Q: What does r2SCAN give for diffusion of the interstitial O along the Σ3 (111)[1-10] symmetric tilt grain boundary in CsCl-type RuAl (remark: not checked against measurements)?
A: The E_segr vs the same defect in bulk RuAl (<0 = bound) is -0.61 eV.